Calculated properties

- V6W5Cr [Immm]: DFT (r2SCAN) number of electrons in occupied 3d states per V atom 3.9, barycentre of the filled part of the V 3d band referenced to the Fermi energy -1.63 eV, number of electrons in occupied 5d states per W atom 5.1, barycentre of the filled part of the W 5d band referenced to the Fermi energy -2.21 eV, number of electrons in occupied 3d states per Cr atom 5.1, barycentre of the filled part of the Cr 3d band referenced to the Fermi energy -1.72 eV